{"formula": "Ta5In3", "sg": "Im-3m", "xc": "PBEsol", "remark": "doubtful: the cell and its end members may not have kept one structure", "enthalpy of mixing ΔH_mix with respect to pure Im-3m tantalum and Im-3m indium [meV atom⁻¹]": 271.3}
{"formula": "In5Ta3", "sg": "No. 229", "xc": "PW91", "remark": "doubtful: it includes the strain energy of another functional's geometry", "enthalpy of mixing ΔH_mix with respect to pure Im-3m tantalum and Im-3m indium [meV atom⁻¹]": 474.4}